- Rh [Fm-3m], vacancy-trapped oxygen, O coordinated by 3 Rh: DFT-r2SCAN lowest of the three local vibrational mode energies of O (host atoms fixed) 51 meV, O vibrational energy ħω (middle of three modes, frozen host lattice) 51 meV, highest O vibrational frequency ħω in the rigid-lattice approximation 52 meV
- gaseous ScCl2(OEt), name: dichloro(ethoxo)scandium: ωB97X-D3(BJ) E<sub>ZPE</sub> 1.990 eV
- an isolated pair of neutral Ni and Ba atoms, lowest electronic state found: scalar-relativistic r²SCAN energy difference ΔE between the second-lowest and lowest electronic configurations found at a separation of 1.6 Å 0.71 eV, energy difference ΔE between the second-lowest and lowest electronic configurations found at a separation of 1.8 Å 0.95 eV
- In-Ga-Zn oxide (amorphous, 5:1:3 metal atomic ratio), In atom (bonded to 6 O; 3.73 Å from the defect) at an O vacancy holding one H (charge +1; as H on metal; the missing O was bonded to 2 In, 1 Ga and 1 Zn; nearest metals In at 2.0 Å, In at 2.2 Å, Zn at 2.5 Å, Ga at 2.8 Å and Zn at 3.6 Å): HSE06 on r²SCAN geometries (remark: such values missed their lab check, which had only other elements; a learned potential made the glass; the structure isn't a minimum in HSE06) nuclear quadrupole interaction constant C_Q(¹¹⁵In) 191 MHz
- amorphous In-Ga-Zn oxide (In:Ga:Zn = 2:3:1), O atom (bonded to 2 In and 1 Ga; 3.82 Å from the defect) at interstitial H (charge -1; as a hydroxyl; nearest metals Ga at 2.4 Å, In at 2.6 Å, Ga at 2.6 Å, In at 3.0 Å and Zn at 3.1 Å): DFT-r2SCAN (remark: not checked against measurements; a learned potential made the glass; metals trap two of the electrons, and in HSE06 such forms are almost never as stable as charge +1; without the cell's charged background, about 0.2 eV higher per unit of positive charge; with the core hole its sign may differ) initial-state O 1s core-level binding energy shift relative to the O average in the defect-free film -0.47 eV, initial-state ΔBE(O 1s) vs. the same atom without the defect -0.06 eV
- the reaction CH2CH* → CH2* + CH* on Al-terminated θ-CuAl2(001): harmonic transition-state theory on rev-vdW-DF2 (remark: this method missed its lab check on barriers) log10 of the forward rate coefficient in s⁻¹ at 200 °C -2.9, log10 of the forward rate coefficient in s⁻¹ at 300 °C -0.1, log10 of the forward rate coefficient in s⁻¹ at 400 °C 2.0, log10 of the reverse rate constant in s⁻¹ at 300 °C, per site at unit coverages -3.8
- amorphous Si<sub>3</sub>N<sub>4</sub> surface with 4.3 NH<sub>2</sub> nm⁻² and 4.3 NH nm⁻², reaction [C4H7O2]* + Hf(NMe2)4 → NMe2* + [C4H7O2]Hf(NMe2)3 (Hf(NMe2)4 = tetrakis(dimethylamido)hafnium) at a full inhibitor layer of butanoic acid (bound by nPrCOOH + NH2* → C4H7O2* + NH3; 4.3 per nm²), less one molecule per cell,, A = 1.16 nm² per cell: r²SCAN+rVV10 (remark: one patch of a glass that a learned potential made; the slab has a lower form) Bader charge of the reacting Si atom at the transition state 3.14 e, Bader charge of the reacting O atom at the transition state -1.39 e, Bader charge of the reacting Hf atom at the transition state 2.46 e, Bader charge of the reacting N atom at the transition state -1.20 e
- gas-phase reaction cyclo[C(CH(CH3)2)CH2CH2CH(CH3)CH2CH] → cyclo[C(CH(CH3)2)CHCH2CH(CH3)CHCH] + H2: r²SCAN+rVV10//PBE0-D3(BJ) (remark: not checked against measurements) enthalpy of reaction at 298 K 116.5 kJ mol⁻¹
- rutile GeO<sub>2</sub>, defect pair of a Si-on-Ge substitution and a Ge vacancy, lowest formation energy configuration for each q: DD-r²SCAN (remark: not checked against measurements) relaxation volume in charge state -2 with the Fermi level at the valence band maximum 2.4 Å3, relaxation volume (charge state -2, electron reservoir at the CBM) -14.3 Å3
- a-Al<sub>2</sub>O<sub>3</sub> on (-201)-oriented β-Ga<sub>2</sub>O<sub>3</sub>, Ga atom (bonded to 1 H at 1.74 Å and 3 O at 1.79 to 1.82 Å; bonded to the added H; 0.6 Å into the β-Ga2O3 from the interface) at an O vacancy with added H (charge +1; 1.0 Å into the β-Ga2O3 from the interface) in a stack: r²SCAN ΔSCF on HSE06 geometries (remark: atoms' shifts narrowly missed their lab check; one small model of the interface; the glass has partly ordered) defect-induced shift in the Ga 2p binding energy of the same atom 0.80 eV
- non-crystalline SiO<sub>2</sub> with 4.1 surface OH groups per square nanometer, bis(2,4-dimethylpentadienyl)ruthenium adsorbed, A = 1.45 nm² per cell: r²SCAN+rVV10 (remark: one patch of a glass that a learned potential made; the slab has a lower form) minimum Ru(molecule)–H(surface) distance 2.83 Å, total Bader charge of the adsorbed molecule 0.08 e
- Ru2B3 [P63/mmc]: r²SCAN + Boltzmann transport (remark: this method missed its lab check) phonon-limited electron mean free path at 295 K along the a axis, calculated as ρλ divided by the phonon-limited resistivity 31.1 nm, electron mean free path λ along c at 295 K, from the ρλ product and the phonon-limited resistivity 23.5 nm, current-weighted average electronic mean free path in the a direction at 295 K 34.3 nm, current-weighted electron MFP along c at 295 K 25.9 nm
- the gas-phase dissociative ionization e⁻ + RuO → Ru⁺ + O + 2 e⁻: ωB97M-V//ωB97X-D3(BJ) (remark: not checked against measurements; unsure, as CCSD(T) disagrees; includes a large, rough spin-orbit shift; an atom's spin-orbit lowering may be too small) 0 K thermochemical limit for the reaction 11.54 eV
- gaseous GaBr3, name: gallium tribromide: binary-encounter-Bethe (BEB) theory on Hartree-Fock orbitals with an ωB97M-V threshold (remark: not checked against measurements) maximum total ionisation cross section by electron impact 13.8 Å², electron ionization (EI) cross-section peak energy 65 eV
- NiZnSb [F-43m]: RPBE (remark: not checked against measurements) ballistic conductance per unit area across the (001) plane 0.716 ×10¹⁵ S/m², ballistic conductance per unit area across the (110) plane 0.704 ×10¹⁵ S/m², ballistic conductance per unit area across the (111) plane 0.735 ×10¹⁵ S/m², ⟨G/A⟩ in the ballistic limit, averaged over all plane normals 0.718 ×10¹⁵ S/m²
- H atom loss from gaseous AlHI<sub>2</sub> to form AlI<sub>2</sub>: CCSD(T)//ωB97X-D3(BJ) (remark: not checked against measurements) ΔE<sub>diss</sub>(0 K) 3.41 eV
- cubic Y<sub>2</sub>O<sub>3</sub> [Ia-3], C interstitial: DFT-r2SCAN (remark: the spin is unsure; a lower state may be missing; this charge state isn't settled) m<sub>loc</sub>(C), q = +1, PAW-sphere projection 0.34 μB, m<sub>loc</sub>(C), q = 0, PAW-sphere projection 0.60 μB, m<sub>loc</sub>(C), q = -1, PAW-sphere projection 0.30 μB
- MoSi<sub>2</sub>, surface step with line direction [1-11] on the (110) plane, C11b structure, unreconstructed, one layer high, from the vicinal (3 2 -1) surface with terraces 9.8 Å wide, lowest-energy edge termination in PBEsol at midway chemical potentials, whose least coordinated atom is Si with 5 neighbours, stoichiometric: LDA on rescaled PBEsol geometries (remark: the same calculation in r2SCAN+rVV10 missed its lab check) step formation energy E<sub>step</sub> per unit cell along the step 555 meV, step formation energy β per unit length 123.2 meV/Å
- BCl<sub>3</sub>_ads on cobalt (0001): detailed balance with unit sticking on r²SCAN+rVV10//rev-vdW-DF2 (remark: the same calculation in rev-vdW-DF2 missed its lab check on binding energies) common logarithm of the desorption rate coefficient k<sub>des</sub> in s⁻¹ at 200 °C 0.6, common logarithm of the desorption rate coefficient k<sub>des</sub> in s⁻¹ at 300 °C 3.2, common logarithm of the desorption rate coefficient k<sub>des</sub> in s⁻¹ at 400 °C 5.1
- clean Cu(111), trichloro(cyclopentadienyl)hafnium adsorbed on a full inhibitor layer of aniline (bound by aniline → C6H6N* + ½ H2; 5.4 per nm²), less one molecule per cell,, A = 1.48 nm² per cell: transition-state theory on rev-vdW-DF2//r²SCAN+rVV10 (remark: not checked against measurements; with estimated vibrations) log10[k<sub>des</sub>,mol (s⁻¹)] at 150 °C 12.9
- In-Ga-Zn oxide (amorphous, 2:2:1 metal atomic ratio), In atom (bonded to 6 O; 3.57 Å from the defect) at interstitial H (charge -1; as H on metal; nearest metals Zn at 1.6 Å, In at 2.0 Å, In at 3.3 Å, Ga at 3.4 Å and In at 3.6 Å): DFT-r2SCAN (remark: not checked against measurements; a learned potential made the glass; usually not the lowest form at this charge; includes a lasting rearrangement of the glass; without the cell's charged background, about 0.2 eV higher per unit of positive charge; with the core hole its sign may differ) initial-state In 1s core-level binding energy shift relative to the In average in the defect-free film 0.04 eV, initial-state ΔBE(In 1s) vs. the same atom without the defect -0.09 eV
- LaOs<sub>2</sub>Si<sub>2</sub> [I4/mmm], relaxed using the r2SCAN functional: DFT-PBEsol ballistic conductance per unit area across the (001) plane 0.656 ×10¹⁵ S/m², ballistic conductance per unit area across the (100) plane 0.391 ×10¹⁵ S/m², ballistic conductance per unit area across the (110) plane 0.401 ×10¹⁵ S/m², ballistic conductance per unit area across the (101) plane 0.445 ×10¹⁵ S/m², ballistic conductance per unit area across the (111) plane 0.409 ×10¹⁵ S/m²
- NO<sub>2</sub>⁻ binding to [Fe(H<sub>2</sub>O)<sub>6</sub>]³⁺ in water (giving [Fe(NO<sub>2</sub>)(H<sub>2</sub>O)<sub>5</sub>]²⁺ + H<sub>2</sub>O), ligand, in any protonation state: nitrite: ωB97M-V/SMD//B3LYP-D4 with no outer waters (remark: this method missed its lab check; the method's mean absolute error on like measurements is 8.1 log units) log10 of the stability constant at 25 °C 8.5, standard Gibbs energy of reaction (Δ<sub>r</sub>G°) at 25 °C -48.7 kJ mol⁻¹
- Ge on In's site with added H near the interface of amorphous HfO2 on amorphous In3GaZn2O8, 3.3 Å into the amorphous In3GaZn2O8 from interface 1: TASK (remark: one site in one model; a metastable level in HSE06; the glass itself may hold the carrier; the same calculation in HSE06 missed its lab check) E<sub>t</sub> − E<sub>v</sub> (+1/0), a-In<sub>3</sub>GaZn<sub>2</sub>O<sub>8</sub> 0.80 eV
- non-crystalline Al<sub>2</sub>O<sub>3</sub> carrying 7.2 OH per nm² of surface, W atom (bonded to O and 4 Cl, and to O of the surface) of intact adsorbed WOCl4, surface coverage 0.90 nm⁻²: r²SCAN ΔSCF on r²SCAN+rVV10 geometries (remark: its lab check passed, but had no case like this; one small patch, and a learned potential made the glass; the surface is metastable, as it has a lower form; its calibration, in a metal, may not carry over; a bond of the surface opens; less sure, as electrons probably drifted into a level that the hole pulls down; functionals disagree widely; less sure for a transition metal in a compound) W 4f7/2 core-electron binding energy (CEBE) from the adsorbate-free substrate's vacuum level on a scale anchored to one measured line 41.03 eV
- Ru(0001), with a quarter layer of O in hcp hollows (2×2), N atom (bonded to N and C, and to Ru of the surface) of intact adsorbed benzotriazole, coverage 0.99 per nm²: r²SCAN ΔSCF on r²SCAN+rVV10 geometries (remark: its lab check passed, but had no case like this) N 1s core-level binding energy relative to E<sub>F</sub> (calibrated against one experimental peak) 399.04 eV
- [CuF(H<sub>2</sub>O)<sub>2</sub>] in aqueous solution, T-shaped, singlet: B3LYP-D4/C-PCM with no outer waters internuclear distance between the most positively charged H and the O bonded to it 0.972 Å, ZPVE 127.5 kJ mol⁻¹, ligancy of Cu 3
- gaseous GeH2(OH), name: dihydrido(hydroxo)germanium: ωB97X-D3(BJ) highest Hirshfeld spin population of any monatomic H ligand on the central Ge atom 0.08, Hirshfeld ρ<sub>s</sub>(OH ligand) 0.11
- the reaction SiBr2Cl2* → SiBr2Cl* + Cl* on Si-terminated TiSi(210) (axes b < c < a): rev-vdW-DF2 (remark: not checked against measurements) energy of reaction with all species adsorbed separately -1.88 eV
- the gas-phase dissociative electron attachment e⁻ + ZnFBr → ZnF + Br⁻: r²SCAN-D4//ωB97X-D3(BJ) (remark: not checked against measurements) 0 K thermochemical limit for the reaction 0.52 eV
- S substituting for Si at the coincidence interface of tetragonal MoSi2(110) with β-Si3N4(0001), one impurity atom per 0.53 nm², near-coincidence match of 3:1 surface cells, in-plane rotation 29.9°, misfit accommodated by straining Si<sub>3</sub>N<sub>4</sub> 3.1% and 2.8%: DFT-PBEsol (remark: not checked against measurements; an idealized interface, with no sites tried inside the Si3N4) solute binding energy at the most stable site relative to a substitutional site in bulk MoSi<sub>2</sub>, negative if bound -1.92 eV
- gaseous SiH2FCl⁺, doublet, cation of: chlorofluorosilane: ωB97X-D3(BJ) E<sub>ZPE</sub> 0.507 eV, minimum harmonic frequency ω<sub>min</sub> 229 cm⁻¹, highest vibrational frequency in the harmonic approximation 2352 cm⁻¹